## Zr2Al5Si (space group P-4m2), (113) surface
DFT-r2SCAN results
work function: 3.8 eV

## CsNa7Br2 (space group P4/mmm), (110) surface
r²SCAN+rVV10 results
work function: 2.4 eV

## PbPt6O8 (space group No. 200), (100) surface
DFT-r2SCAN results
work function: 4.7 eV

## TiNbRu2 (space group No. 123), (212) surface
DFT-PBEsol results
work function: 4.0 eV